| formula | system | method | remark | result |
|---|---|---|---|---|
| Ge(111) with a full monolayer of atomic H in atop positions | ordered monolayer of the alkyne C8H6 (Ge-H* + R-C≡CH → Ge-CH=CHR*, R = phenyl) | r²SCAN+rVV10 on rev-vdW-DF2 geometries | not checked against measurements; a small difference, which magnifies errors | differential reaction energy per molecule from 3.61 to 4.81 molecules/nm² (negative = favorable) -2.3 eV |
| polar orthorhombic (Pca21) ZrO2 with La on 12.5% of the cation sites and compensating vacancies on 3.12% of the O sites | clamped to the polar phase's (001) plane at +2% biaxial strain, in its own lowest orientation, one quasi-random Zr28La4O62 cell | DFT-LDA | not checked against measurements; the best-oriented polar phase is strongly distorted | shortest cell edge in the pseudocubic setting 5.039 Å; intermediate pseudocubic lattice parameter 5.195 Å; longest pseudocubic lattice constant 5.308 Å |
| bond cleavage in SiCl2N(CH3)2* to yield N(CH3)2* and SiCl2* on the Si-terminated HfSi(210) slab (bulk cell with b < c < a) | - | rev-vdW-DF2 | this method missed its lab check | activation barrier relative to the adsorbed reactant 0.72 eV |
| monoclinic HfO2 | nearest-neighbor H_i–Vac_Hf pair, net spin 1 μB at charge 0 and 0 μB at charge -1 | DD-r²SCAN | such barriers missed their lab check, and real ones can be far lower | classical electron trapping barrier from configuration-coordinate potential energy curves, defect charge 0 before capture 1.39 eV; electron capture barrier from Marcus theory (initial charge state 0) 1.27 eV |
| monoclinic ZrO2(-111) hydroxylated to 4.5 bridged OH groups/nm² | O atom (bonded to H and C; donating an H bond to O) of intact adsorbed tBuCOOH, coverage 0.75 per nm² | PBEsol ΔSCF on r²SCAN+rVV10 geometries | not checked against measurements; at best metastable, as a reacted form is lower | core-level O 1s binding-energy shift (relative to O bonded to H and C in gaseous tBuCOOH) -1.73 eV |
| hydroxylated α-cristobalite SiO2(101) (single silanols, 4.9 OH/nm²) | reaction O-WF5* + MeOH → O-WF4(OMe)* + HF (co-reactant's ligand exchange; following O-H* + WF6 → O-WF5* + HF; the grafted W is bonded to one O of the surface), 1.63 nm² cell | transition-state theory on rev-vdW-DF2//r²SCAN+rVV10 | r2SCAN+rVV10 missed its lab check on barriers | log10 of the reaction rate per free site (s⁻¹) from the gas phase at 1 Torr and 100 °C -1.8; log10 of the reaction rate per free site (s⁻¹) from the gas phase at 1 Torr and 200 °C -1.6; log10 of the reaction rate per free site (s⁻¹) from the gas phase at 1 Torr and 300 °C -1.4; log10 of the reaction rate per free site (s⁻¹) from the gas phase at 1 Torr and 400 °C -1.2; log10(k/s⁻¹) from the adsorbed state at 100 °C -0.9; log10(k/s⁻¹) from the adsorbed state at 200 °C 1.4 |
| the gas-phase protolysis Ti(NH2)2I2 + NH3 → Ti(NH2)3I + HI | - | transition-state theory with Eckart tunneling on ωB97M-V//ωB97X-D3(BJ) | this method missed its lab check on rates | log10 k at 100 °C (high-pressure limit, k in cm³ molecule⁻¹ s⁻¹) -20.7; log10 k at 200 °C (high-pressure limit, k in cm³ molecule⁻¹ s⁻¹) -19.2; log10 k at 300 °C (high-pressure limit, k in cm³ molecule⁻¹ s⁻¹) -18.2; log10 k at 400 °C (high-pressure limit, k in cm³ molecule⁻¹ s⁻¹) -17.4 |
| added Ga atom in a-Ta2O5 | mean over cells' lowest sites | PBEsol on r²SCAN geometries | not checked against measurements; a learned potential made the glass; a charge between them is left out, as it didn't stay on the guest | (3+/+) level relative to the valence band maximum 2.47 eV |